Calculated properties

amorphous InGaZnO4 generated with a cooling rate of 270 K/ps, O atom (bonded to 1 In and 2 Ga; 3.79 Å from the defect) at interstitial H (charge +1; as a hydroxyl; nearest metals Zn at 2.2 Å, Ga at 2.4 Å, Zn at 2.6 Å, Zn at 2.7 Å and In at 2.7 Å) / r2SCAN (remark: such values missed their lab check; a learned potential made the glass) / C_Q(¹⁷O) 3.97 MHz / η (EFG) 0.72